Simulation summary

a-TaZrHfOx (Ta:Zr:Hf = 40:36:24) | r²SCAN+rVV10 (remark: a learned potential made the glass) | density 7.365 g/cm3 | Young's modulus 107 GPa | average cation coordination 6.17 | mean bond length 2.066 angstrom | energy of formation -3.39 eV/atom
amorphous Ti50La42Hf8 oxide | r²SCAN+rVV10 (remark: a learned potential made the glass) | density 5.498 g/cm3 | Young's modulus 101 GPa | average cation coordination 6.36 | mean bond length 2.232 angstrom | energy of formation -3.59 eV/atom
a-Ge–As–Te–Se (25 at.% Ge, 14 at.% As, 18 at.% Te and 43 at.% Se) | r²SCAN+rVV10 (remark: a learned potential made the glass) | density 4.622 g/cm3 | Young's modulus 18.3 GPa | mean coordination 2.65 | mean bond length 2.468 angstrom | energy of formation -0.0886 eV/atom
a-ZnGeInSnOx (Zn:Ge:In:Sn = 46:24:17:13) | r²SCAN+rVV10 (remark: a learned potential made the glass) | density 5.701 g/cm3 | Young's modulus 93.1 GPa | average cation coordination 4.79 | mean bond length 1.994 angstrom | energy of formation -1.70 eV/atom